When [Zn(C$_{2}$HO$_{4}$)(H$_{2}$O)$_{4}$]⁺ in aqueous solution (octahedral, singlet, ligand bound by 2 carboxyl O, protonated at carboxyl O; ligand, in any protonation state: oxalate) is calculated with B3LYP-D4/C-PCM with no outer waters, the shortest bond length from Zn to the ligand's carboxyl O is 2.073 Å, the longest bond length from Zn to the ligand's carboxyl O is 2.219 Å, the shortest bond length from Zn to water is 2.102 Å and the longest bond length from Zn to water is 2.135 Å.